DFT results

[HISS + one-dimensional multiphonon theory with HSE06 coupling] GaN (gallium nitride), gallium-site aluminum adjacent to nitrogen-site phosphorus, total magnetic moment 1 μB for q = +1 and 0 μB for q = 0 (remark: the pair isn't bound at some charges; from an extrapolated curve; near or past the s-wave limit, so it only shows fast capture; such values missed their lab check badly, and real capture can be far faster): hole capture cross-section σ_p at 300 K via direct multiphonon emission, defect charge q = 0 before capture = 7.8e-14 cm²
[r2SCAN + one-dimensional multiphonon theory with HSE06 coupling] wurtzite AlN (space group P63mc), Pt on Al's site, net spin 2 μB at charge -1 and 1 μB at charge -2 (remark: from an extrapolated curve; such values missed their lab check badly, and real capture can be far faster): direct non-radiative multiphonon capture cross-section for electrons at 300 K, defect initially in charge state -1 = 1.3e-22 cm²
[HISS + one-dimensional multiphonon theory with HSE06 coupling] ZnO (zinc oxide), zinc-site iridium, total magnetic moment 1 μB for q = +2 and 2 μB for q = +1 (remark: the carrier changes its orbital on the way; from an extrapolated curve; depends on where the coupling is taken; such values missed their lab check badly, and real capture can be far faster): hole capture cross-section σ_p at 300 K via direct multiphonon emission, defect charge q = +1 before capture = 1.7e-18 cm²
[HISS + one-dimensional multiphonon theory with HSE06 coupling] Si (silicon), substitutional sulfur atom adjacent to a substitutional antimony atom, total magnetic moment 0 μB for q = +1 and 1 μB for q = 0 (remark: it has rearranged away from the named sites; depends on the cell's size; from an extrapolated curve; near or past the s-wave limit, so it only shows fast capture; depends on where the coupling is taken; such values missed their lab check badly, and real capture can be far faster): direct non-radiative multiphonon capture cross-section for electrons at 300 K, defect initially in charge state +1 = 2.2e-13 cm²
[HSE06 + one-dimensional multiphonon theory] cuprite cuprous oxide, hydrogen interstitial, total spin moment of 1 μB in the 0 charge state and 0 μB in the -1 charge state, with a metastable structure in the 0 charge state (remark: one vibration describes it poorly; from an extrapolated curve; other routes probably dominate; such values missed their lab check badly, and real capture can be far faster): hole capture cross-section σ_p at 300 K via direct multiphonon emission, defect charge q = -1 before capture = 1.1e-20 cm², hole capture cross-section σ_p at 150 K via direct multiphonon emission, defect charge q = -1 before capture = 6.1e-21 cm², hole capture cross-section σ_p at 450 K via direct multiphonon emission, defect charge q = -1 before capture = 2.9e-20 cm², direct multiphonon rate coefficient for hole capture at T = 300 K into the defect with initial charge q = -1 = 9.3e-14 cm³/s, activation energy of the hole capture cross section near 300 K for charge state -1 = 0.05 eV
[r2SCAN + one-dimensional multiphonon theory with HSE06 coupling] 4H-silicon carbide (space group P6₃mc, no. 186), silicon-site magnesium adjacent to a native carbon interstitial, quasi-cubic (k) Si site, total magnetic moment 0 μB for q = +2 and 1 μB for q = +1, metastable configuration for q = +1 (remark: the same atoms are lower as another defect; such values missed their lab check badly, and real capture can be far faster): hole capture cross-section σ_p at 300 K via direct multiphonon emission, defect charge q = +1 before capture = 3.5e-18 cm²
[DD-r2SCAN + one-dimensional multiphonon theory with HSE06 coupling] hexagonal lanthanum oxide (space group P3̄m1, no. 164), native oxygen interstitial, total magnetic moment 1 μB for q = -1 and 0 μB for q = -2 (remark: one charge is never the lowest (negative U); the carrier changes its orbital on the way; the host also self-traps holes; from an extrapolated curve; depends on where the coupling is taken; such values missed their lab check badly, and real capture can be far faster): hole capture cross-section σ_p at 300 K via direct multiphonon emission, defect charge q = -2 before capture = 4.2e-16 cm²
[DD-r2SCAN + one-dimensional multiphonon theory with HSE06 coupling] sinoite (disilicon dinitride oxide), silicon-site bismuth, total spin moment of 1 μB in the -2 charge state and 0 μB in the -3 charge state, with a metastable structure in the -2 charge state (remark: it has rearranged away from the named sites; one charge is never the lowest (negative U); the same atoms are lower as another defect; one vibration describes it poorly; the repulsion is overstated; such values missed their lab check badly, and real capture can be far faster): direct non-radiative multiphonon capture cross-section for electrons at 300 K, defect initially in charge state -2 = 3.7e-21 cm²
[r2SCAN + one-dimensional multiphonon theory with HSE06 coupling] rutile SnO2 (space group P42/mnm), S on O's site, net spin 1 μB at charge +1 and 0 μB at charge 0 (remark: one charge is never the lowest (negative U); from an extrapolated curve; such values missed their lab check badly, and real capture can be far faster): hole capture cross-section σ_p at 300 K via direct multiphonon emission, defect charge q = 0 before capture = 6.3e-15 cm²
[HISS + one-dimensional multiphonon theory with HSE06 coupling] anatase titanium dioxide, titanium-site magnesium, total magnetic moment 1 μB for q = +1 and 0 μB for q = 0 (remark: the same atoms are lower as another defect; other routes probably dominate; such values missed their lab check badly, and real capture can be far faster): direct non-radiative multiphonon capture cross-section for electrons at 300 K, defect initially in charge state +1 = 6.5e-22 cm²
[r2SCAN + one-dimensional multiphonon theory with HSE06 coupling] baddeleyite-type hafnium oxide, oxygen divacancy, 4-fold Hf-coordinated O site (mean distance 2.20 Å) and 4-fold Hf-coordinated O site (mean distance 2.20 Å), total magnetic moment 1 μB for q = -1 and 0 μB for q = -2 (remark: the spin is unsure; other routes probably dominate; such values missed their lab check badly, and real capture can be far faster): direct non-radiative multiphonon capture cross-section for electrons at 300 K, defect initially in charge state -1 = 7e-21 cm²
[r2SCAN + one-dimensional multiphonon theory with HSE06 coupling] zircon (ZrSiO₄), zirconium monovacancy, total magnetic moment 1 μB for q = +1 and 0 μB for q = 0 (remark: the spin is unsure; from an extrapolated curve; near or past the s-wave limit, so it only shows fast capture; such values missed their lab check badly, and real capture can be far faster): hole capture cross-section σ_p at 300 K via direct multiphonon emission, defect charge q = 0 before capture = 1.3e-14 cm²